formula; symmetry; method; average nearest-neighbor distance around Zn (CN = 6) [Å]
Zn3CdSe4O12; P-1; DFT (PBEsol); 2.149